Computed values

formula & case & functional & remark & W 4f7/2 binding energy (referenced to the Fermi level, calibrated to one measured line) [eV] & W 4f7/2 chemical shift referenced to the substrate's own W 4f7/2 line [eV] \\
\hline
bare W(110) slab & surface W atom (bonded to H and 10 W, and to C of the adsorbate; level with the adsorbate-free surface's top heavy atom) beside intact adsorbed Hf(NEtMe)4, coverage 0.67 per nm² & PBEsol ΔSCF on r2SCAN+rVV10 geometries & its lab check passed, but had no case like this & 31.18 & -0.21 \\